1. CaPtH4 (Immm): PBEsol transverse elastic wave velocity in the polycrystal 1.764 km/s, Debye temperature (elastic) 269.7 K
2. YIn2GaAl3N7 (Cm): PET-MAD-S 1.6 (machine-learned potential) transverse elastic wave velocity in the polycrystal 3.773 km/s, Debye temperature (elastic) 535.6 K
3. Ti2W2CrMoCo10 (Imm2): SevenNet-l3i5 (machine-learned potential) transverse elastic wave velocity in the polycrystal 2.158 km/s, Debye temperature (elastic) 317.3 K
4. AgLiCdSiSeS3 (P1): PET-OMAD-S+D3(BJ) (machine-learned potential) transverse elastic wave velocity in the polycrystal 1.983 km/s, Debye temperature (elastic) 242.1 K